First-principles data

compound, space group, case, method, remark, result
monoclinic CoGe₄Hf₂Nb₂Ni, "Cm, monoclinic", -, PET-OMat-S (machine-learned potential), -, B0 164 GPa
tetragonal Pd₄RuSc₅, "P4/mmm, tetragonal", "(110) surface plane, 4.6 Å thick film", HSE03, doubtful: it includes the strain energy of another functional's geometry, surface energy per unit area 1.39 J m⁻²